{"compound": "ZrSSe", "space_group": "P3m1", "system": "sheet, 3 layers", "method": "rev-vdW-DF2", "remark": "doubtful", "E_vac − E_VBM [eV]": 5.90}
{"compound": "HfS2", "space_group": "P63/mmc", "system": "sheet, 4-layer", "method": "rev-vdW-DF2", "E_vac − E_VBM [eV]": 6.53}
{"compound": "TlMoCs2F6", "space_group": "Fm-3m", "system": "(110) surface, 13.5 Å thick film", "method": "HSE06@PBE", "E_vac − E_VBM [eV]": 4.23}
{"compound": "BiSb3S3Te3", "system": "point defect Vac_S^× (next to 2 Bi and 1 Sb) in a sheet, 20-atom supercell", "method": "r2SCAN", "remark": "doubtful", "E_vac − E_VBM [eV]": 5.07}
{"compound": "ordered Hf0.5Zr0.5SSe", "space_group": "Cm", "system": "sheet, 1L nanosheet", "method": "HSE06@PBE", "E_vac − E_VBM [eV]": 6.31}
{"compound": "wurtzite Si0.5Ge0.5", "space_group": "P63mc", "system": "(11-20) surface, H-passivated thin film, t = 5.9 Å", "method": "MS2", "E_vac − E_VBM [eV]": 5.35}
{"compound": "monoclinic ZrO2", "system": "(010) surface, 7.8 Å thick film", "method": "LDA", "E_vac − E_VBM [eV]": 3.98}
{"compound": "InGaZnO4", "space_group": "R3m", "system": "(11-20) surface, 6.6 Å film", "method": "PBEsol", "E_vac − E_VBM [eV]": 6.38}
{"compound": "ordered Sr0.5Ca0.5H2", "system": "(010) film, film thickness ~14 Å, plane indexed on the ordered lattice, F replacing the outermost H atoms", "method": "PBE", "E_vac − E_VBM [eV]": 4.05}
{"compound": "sinoite (Si2N2O)", "system": "(110) surface, 9.4 Å thick film", "method": "PBEsol", "E_vac − E_VBM [eV]": 6.73}
{"compound": "Si3N4", "system": "(0001) film, thickness ~7 Å, P replacing the outermost N atoms", "method": "HSE06@PBE", "E_vac − E_VBM [eV]": 6.71}
{"compound": "NaK2Cl3", "space_group": "P-3m1", "system": "(11-20) surface, 8.6 Å thick film", "method": "HSE06@PBE", "E_vac − E_VBM [eV]": 7.02}